PBEsol + Landauer transport predicts that Ti segregated at the fcc Ir Σ5 (210)[001] symmetric tilt GB (Ir-site substitution, solute areal density 1.21 nm⁻²) (remark: the same calculation in r2SCAN missed its lab check on pure metals' clean boundaries; may not be converged) has a solute-induced increase in specific grain boundary resistance of 0.082 fΩ m², a resistance-area product of 0.530 fΩ m², an average probability of electron reflection of 52.3 % and a specific Landauer conductance (per unit area) of 0.9864 ×10¹⁵ S/m².
HSE06 ΔSCF on r2SCAN geometries gives an In atom (with a share of the trapped electrons; neighbours O at 2.10, 2.13, 2.28, 2.28 and 2.40 Å; nearest metal Ga at 2.76 Å; 1.99 Å from the defect) at an O vacancy (charge 0; the missing O was bonded to 3 In and 1 Ga; nearest metals Ga at 1.7 Å, In at 2.0 Å, In at 2.5 Å, In at 2.7 Å and In at 3.2 Å) in a-In-Ga-O (cation ratio In:Ga = 1:1) (remark: not checked against measurements; a learned potential made the glass; it may ionize in a larger cell) a ΔE<sub>B</sub>(In 3d) with respect to the pristine-film In average of -0.96 eV.
harmonic transition-state theory on RPBE//rev-vdW-DF2 predicts that the elementary step CH<sub>3</sub>CHCH* + * → CH<sub>3</sub>CHC* + H* on θ-CuAl<sub>2</sub>(001) with Al termination has a log10 of the forward rate constant in s⁻¹ at 200 °C of 2.5, a log10 of the forward rate constant in s⁻¹ at 300 °C of 4.5, a log10 of the forward rate constant in s⁻¹ at 400 °C of 5.8 and a log10 k<sub>b</sub> (s⁻¹ per site, unit coverages) at 300 °C of 8.8.
DFT-PBEsol predicts that the band of the antisymmetric C-H stretch of CH3 bonded to Si (6 modes per cell) at the reacting site after the step N-H* + SiMe3Cl → N-SiMe3* + HCl on β-Si<sub>3</sub>N<sub>4</sub>(0001) with 6.0 NH<sub>2</sub>/nm² and 6.0 NH/nm² (1.5 nm² per periodic cell) (remark: the product may have lower forms) has an average length of the stretching bonds of 1.104 angstrom.